First-principles data

Q: What does transition-state theory on rev-vdW-DF2//r2SCAN+rVV10 (no better than guessing on published processes) give for the initial uptake of (2,4-dimethylpentadienyl)(ethylcyclopentadienyl)ruthenium after the inhibitor aniline (100 Pa; a full layer wherever it stays) on clean TiN(100) versus amorphous SiO2 with a surface OH density of 4.1 per nm² (partial pressure of the precursor: 10 Pa) (remark: this method missed its lab check on sticking probabilities; first steps on ideal surfaces, not a film's selectivity; one patch of a glass that a learned potential made; the slab has a lower form; this approach missed its lab check on selectivity; uptake on SiO2 is rough; uptake on TiN(100) is rough)?
A: The decades of uptake selectivity, TiN(100) over SiO2, at 250 °C is -47.9 and the decades of uptake selectivity, TiN(100) over SiO2, at 350 °C is -41.2.